DFT results

At the rMS-RPBEl level, a neutral nitrogen vacancy defect (site 3 of 4) in Zr₈CN₇ (space group P4/mmm) (32-site supercell, all Δμ = 0 relative to the elemental phases) (remark: doubtful: it includes the strain energy of another functional's geometry) shows a defect formation enthalpy ΔHf of 3.02 eV.

According to HSE06 hybrid DFT, a neutral Sr vacancy in Sr3LaFe4O12 (space group Im-3m) (40-atom cell, from the pure elements) (remark: doubtful: it includes the strain energy of another functional's geometry) has a defect formation enthalpy ΔHf of 8.50 eV.